Simulation summary

Formula  Space group  Case  Functional  Remark  net unpaired spin on all boron atoms combined [electrons]  net unpaired spin on all hydrogen atoms combined [electrons]  net unpaired spin on all magnesium atoms combined [electrons]  net unpaired spin on all nitrogen atoms combined [electrons]
boron nitride  F-43m  Mg-for-B substitution adjacent to the H interstitial, spin-1/2 center with charge +1, near-Cs symmetry  HSE06  probably depends on the cell's size  -0.02  0.00  0.02  1.00